ThBi₂ (P4/nmm, No. 129) / PBEsol / bulk modulus B_0 72 GPa